## rhombohedral ordered Cd0.2Zn0.8Se0.6Te0.4 [R3m]
PBEsol results
unit-cell parameter a: 4.156 angstrom
c-axis lattice parameter: 51.45 angstrom
density: 5.605 g/cm³
nearest-neighbor distance averaged over all atoms: 2.509 angstrom

## orthorhombic O8 Ti3 V1 [Immm]
PBE results
maximum spin magnetic moment on a single atom: 0.878 μ_B

## trigonal N2 Ta1 W1 [P3m1]
PET-OMat-S (machine-learned potential) results
volume: 13 Å3/atom

## trigonal Hf2 N3 Ti1 [P-3m1], (0001) plane strained biaxially by -4.5%
PBEsol results
average DOS within approximately ±0.2 eV of the Fermi level: 0.317 states/eV per atom
E(ε) − E(0): 71.13 meV per atom
direction-averaged in-plane stress σ_ip (positive for tension): -24.79 GPa